Calculated properties

Calculations on Pb on Zn's site in wurtzite ZnO (P63mc) (charge +1, spin 1/2, about C3v symmetry, nucleus: Zn with 4 O at 1.96 to 2.02 Å, 5.19 Å from the atom with the most spin) with r2SCAN on HSE06 geometries (remark: the isotropic part lacks core polarization) yield an isotropic hyperfine coupling constant of ⁶⁷Zn of 0.86 MHz and a ⁶⁷Zn dipolar hyperfine coupling T (A∥ = a_iso + 2T) of 0.23 MHz.